According to rev-vdW-DF2, the reaction CoH(PF3)4* + H* → Co(PF3)4* + H2* on Co/Si-terminated CoSi(100) precovered with 10.2 H per nm² (cell cross-section 1.56 nm^2) (remark: this method missed its lab check on clean surfaces' barriers) has an activation barrier with respect to the separately adsorbed reactants of 0.53 eV.

At the rev-vdW-DF2 level, the band of the O-H stretch of OH bonded to Si (2 modes per cell) at the reacting site after the step O-SiMe3* + WF6 → O-WF5* + SiMe3F (earlier: SiMe3(NMe2) binds at O-H and loses NMe2 as HNMe2) on hydroxylated (101) face of α-cristobalite SiO2 with 4.9 OH nm⁻² present as single silanols (supercell cross-section 1.6 nm²) (remark: the product may have lower forms) shows a ⟨d⟩ of the stretching bonds of 0.972 angstrom.

At the LAK on r2SCAN geometries level, an O atom (bonded to 3 Ga; 3.32 Å from the defect) at an O vacancy (charge 0; the missing O was bonded to 3 Ga; nearest metals Ga at 1.4 Å, Ga at 1.7 Å, Ga at 2.3 Å, Ga at 3.3 Å and Ga at 3.4 Å) in am-Ga2O3 (remark: such values missed their lab check; a learned potential made the glass; includes a lasting rearrangement of the glass) shows a ¹⁷O quadrupole coupling C_Q (eQV_zz/h) of 5.23 MHz.

According to HSE06, a near-interface O vacancy complexed with 2 H atoms at HfO2/GaN(0001) (a-HfO2/GaN(0001) Ga-face, interface 1, 0.8 Å into the a-HfO2) (remark: one site in one model; the passivant doesn't stay bonded at the defect) has a total spin moment in charge state +1 of 1 μB and a peak single-atom spin from Hirshfeld population analysis, on Hf, in the +1 charge state of 0.41 μB.

At the HSE06 ΔSCF on r2SCAN+rVV10 geometries level, a C atom (bonded to 3 C; 3.0 Å above the adsorbate-free surface's top heavy atom) of intact adsorbed Mg(EtCp)2 on hydroxylated alpha-phase Al2O3 (0001) with 15.3 × 10¹⁴ bridging OH groups per cm² (at a coverage of 0.73/nm²) (remark: not checked against measurements; partly dissociated, with a bond stretched by over 18%) shows a core-level C 1s binding-energy shift (relative to C bonded to 3 C and Mg in gaseous Mg(EtCp)2) of -2.86 eV.

At the HSE06 level, a W–H defect pair (W_{Hf}–H_{i}) in m-hafnium dioxide (total magnetic moment 2 μB for q = -1 and 1 μB for q = -2, metastable configuration at q = -1) (remark: such barriers missed their lab check, and real ones can be far lower) shows a classical activation energy for electron capture at charge -1, from the CC diagram of 0.07 eV and a non-radiative electron-capture barrier by Marcus theory, starting from charge state -1 of 0.07 eV.

According to G0W0@ωB97X-D3(BJ)//ωB97X-D3(BJ), gaseous TaF4(OH) (name: tetrafluoro(hydroxo)tantalum) (remark: not checked against measurements) has a negative of the energy of occupied level 1 relative to vacuum, counted from the highest, degenerate levels grouped of 13.9 eV, a negative of the energy of occupied level 2 relative to vacuum, counted from the highest, degenerate levels grouped of 14.8 eV, a negative of the energy of occupied level 3 relative to vacuum, counted from the highest, degenerate levels grouped of 15.2 eV, a negative of the energy of occupied level 4 relative to vacuum, counted from the highest, degenerate levels grouped of 15.6 eV, a negative of the energy of occupied level 5 relative to vacuum, counted from the highest, degenerate levels grouped of 15.9 eV and a negative of the energy of occupied level 6 relative to vacuum, counted from the highest, degenerate levels grouped of 16.2 eV.

According to RPBE on r2SCAN geometries, Ge on Al's site in NbAl3 [I4/mmm] (the lowest of the inequivalent sites) (remark: not checked against measurements) has a dissolution energy of Ge with elemental bulk Ge and Al as reference states of 0.49 eV.